Computed values

strontium zincate in Pnma, native Zn interstitial / r2SCAN with HSE06 band edges / transition level above valence band (+2/0): 2.96 eV / transition level below conduction band (+2/0): 0.88 eV
CuGeSc in P-62m / r2SCAN / volume: 16 Å³/atom
Cu6Se8SnW in F-43m, vacancy on the Cu sublattice / HSE06 / transition level above valence band (0/-1): 0.14 eV / transition level below conduction band (0/-1): 0.91 eV
CCoFeGe2Y2(100) in Cm, terminated by Ge over Co / r2SCAN / work function: 4.7 eV
TeSe in P1, As on Se's site, site 1a at 0.73 0.77 0.84, in the growth that favours it most / r2SCAN+rVV10 with HSE06 band edges (remark: further charges may be stable) / formation energy with Fermi level at valence band top (charge +2): 1.12 eV / formation energy with Fermi level at valence band top (charge +1): 0.76 eV / formation energy with Fermi level at valence band top (charge -1): 0.90 eV
S6SnTe2(20-1) in C2/m, terminated by 2 S over S / r2SCAN+rVV10 / outer atoms move out from slab middle (S): 0.02 Å
SbSe3Te(110) in P21/m, terminated by half a layer of Sb over Te / r2SCAN+rVV10 / work function: 4.9 eV
AlF6LiNa2(010) in P21/c, terminated by F over F / r2SCAN / surface energy: 0.6 J/m2
sarabauite CaO10S6Sb10, Ca-site Eu, growth conditions most conducive to defect formation / r2SCAN with HSE06 band edges (remark: The perfect crystal gains by a distortion that a defect or a carrier set off in another calculation, so it is probably unstable at 0 K, and these numbers are for the undistorted form) / formation energy with Fermi level in mid gap: -0.03 eV
rock-salt ScS in Fm-3m, dilute P solute / r2SCAN (remark: it replaces S; with a chemical potential of -4.1 eV for the replaced atom) / heat of solution from its element: -3.63 eV
cubic Ag2O in Pn-3m, interstitial Cu, in equilibrium with the phases into which the crystal would decompose / r2SCAN with HSE06 band edges / formation energy with Fermi level in mid gap: 1.78 eV
OsSbSe in P21/c, Se-site P / r2SCAN with HSE06 band edges (remark: further charges may be stable) / unpaired electrons (charge 0): 1 / unpaired electrons (charge -1): 0.00
calcium dioxide(210) in Pna21, terminated by O over Ca / r2SCAN / surface energy: 0.8 J/m2
Cu2MgO4 in I41/a, (211) surface, ending in Cu over O, from the bulk band edges / HSE06 / ionization energy: 8.0 eV
andalusite (Al2O5Si), native Si interstitial / HSE06 / transition level above valence band (0/-1): 5.28 eV / transition level below conduction band (0/-1): 1.55 eV / transition level above valence band (-1/-2): 5.76 eV / transition level below conduction band (-1/-2): 1.07 eV / transition level above valence band (-2/-3): 6.71 eV / transition level below conduction band (-2/-3): 0.12 eV
praseodymium scandium borate(11-1) in C2/c, terminated by O over 2 O, from the bulk band edges / r2SCAN (remark: 4f levels left out) / ionization energy: 7.0 eV
Cu2HgS2SnTe2(001) in C2, terminated by half a layer of Hg over Te / r2SCAN+rVV10 / mean surface energy: 0.48 J/m² / mean tensile surface stress averaged over directions: 0.5 N/m
MgCdGe2P4 in I-4, (001) surface, ending in half a plane of P over MgGe, from the bulk band edges / HSE06 / ionization energy: 5.9 eV
bixbyite In2O3 in Ia-3, Mg on In's site next to a vacancy of In / HSE06 (remark: Mg_In–v_In(-4) may not be converged; shallow levels aren't counted) / lowest stable charge: -4 e
As2PtSi3 in P1, As-site S, 1a site at (0.94, 0.56, 0.59) / DD-RSH-CAM (remark: further charges may be stable) / transition level above valence band (+1/0): 0.54 eV / transition level below conduction band (+1/0): 0.00 eV
4H-carborundum, C-site Cd, Wyck. 2b, frac. coords. 1/3 2/3 0.44 / DD-RSH-CAM (remark: further charges may be stable) / transition level above valence band (+4/+3): 0.66 eV / transition level below conduction band (+4/+3): 2.70 eV / transition level above valence band (+3/+2): 1.18 eV / transition level below conduction band (+3/+2): 2.18 eV / transition level above valence band (+2/+1): 1.62 eV / transition level below conduction band (+2/+1): 1.74 eV
Ca2O6PtSn in P21/c, Ca antisite on the Pt site / r2SCAN with HSE06 band edges (remark: further charges may be stable) / transition level above valence band (-1/-2): 0.68 eV / transition level below conduction band (-1/-2): 2.07 eV
Sc4In2O9 in P-3c1, Zr on Sc's site, site 4d at 1/3 2/3 0.02 / r2SCAN with HSE06 band edges / unpaired electrons (charge +1): 0.00 / unpaired electrons (charge 0): 1 / unpaired electrons (charge -1): 0.00
Li3S4TiTl in P-43m, vacancy on the Ti sublattice, growth conditions most conducive to defect formation / r2SCAN+rVV10 with HSE06 band edges (remark: further charges may be stable) / formation energy with Fermi level in mid gap: 1.57 eV